Calculated properties

Formula, Symmetry, System, Functional, Result
palladium silver phosphide (Pd₅AgP), P4/mmm, (001) surface plane, "RPA, on RPBE's structures", adsorption energy of OH in the RPA 0.42 eV; adsorption energy of O in the RPA 1.46 eV; adsorption energy of O less that of OH in the RPA 1.04 eV
Ba-Pd-Tl compound BaPd₃Tl₂, P6mm, (101̄1) surface plane, "RPA, on RPBE's structures", adsorption energy of OH in the RPA -0.43 eV; adsorption energy of O in the RPA 0.48 eV; adsorption energy of O less that of OH in the RPA 0.91 eV
Pt₂GeBi₃(110) surface, Pm, -, "RPA, on RPBE's structures", adsorption energy of OH in the RPA -0.33 eV; adsorption energy of O in the RPA 0.61 eV; adsorption energy of O less that of OH in the RPA 0.94 eV
lautite (CuAsS), Pnma, "(100) surface, sites: 1", "RPA, on RPBE's structures", adsorption energy of OH in the RPA 1.06 eV; adsorption energy of OOH in the RPA 4.33 eV; adsorption energy of OH less that of OOH in the RPA -3.27 eV